tetragonal Li$_{18}$Rh$_{4}$Be$_{3}$H$_{15}$ in I4mm
functional: r²SCAN
mass of H$_{2}$ liberated in step 1 per unit mass of starting material: 2.61 %

tetragonal Y$_{7}$Mg$_{2}$H$_{10}$ in I4/mmm
functional: r²SCAN
mass of H$_{2}$ liberated in step 1 per unit mass of starting material: 1.48 %